According to r2SCAN+rVV10, F_Te in alpha-Sb2Te3 (at the 3a Wyckoff position with 6 Sb nearest neighbours, average distance 3.16 Å) has a d_min(F–Sb), q = +1 of 2.25 angstrom, an off-centre displacement of the F atom at charge +1 of 1.19 angstrom, a d_min(F–Sb), q = -1 of 2.27 angstrom and an off-centre displacement of the F atom at charge -1 of 1.29 angstrom.